Simulation summary

CsB₆S₃ in No. 148 by DFT (PBE) -> ΔHf -0.2 eV per atom
SnCrK₂F₆ in No. 139 by r2SCAN+U -> ΔHf -2.7 eV per atom
TcFe₂ZnO₆ in No. 146 by DFT (r2SCAN) -> ΔHf -1.6 eV per atom
Zn₄Mg₃Pr in No. 229 by DFT (r2SCAN) -> ΔHf -0.1 eV per atom
quartz-type BPO₄ by DFT (r2SCAN) -> ΔHf -2.4 eV per atom
Fe₃Br₅F₂ in No. 12 by r2SCAN+U+rVV10 -> ΔHf -1.3 eV per atom
NbFeMn₂O₆ in No. 146 by DFT (r2SCAN) -> ΔHf -2.3 eV per atom
KMnFeO4 in P21/m by r2SCAN+U -> ΔHf -1.9 eV per atom
NbOF₃ in No. 82 by r2SCAN+rVV10 -> ΔHf -3.3 eV per atom
Fe₂KCsO₄ in No. 20 by DFT (r2SCAN) -> ΔHf -1.8 eV per atom
MoScC₂ in No. 187 by DFT (r2SCAN) -> ΔHf -0.4 eV per atom
TiNi₂Na₂O₅ in No. 2 by r2SCAN+U -> ΔHf -2.0 eV per atom
CoRe in No. 51 by DFT (PBE) -> ΔHf -0.1 eV per atom
CsBH4S4 in Cc by DFT (r2SCAN) -> ΔHf -0.5 eV per atom
HgLi₂GeSe₄ in No. 31 by r2SCAN+rVV10 -> ΔHf -0.7 eV per atom
Li₇CuO₁₁ in No. 8 by DFT (PBE) -> ΔHf -1.1 eV per atom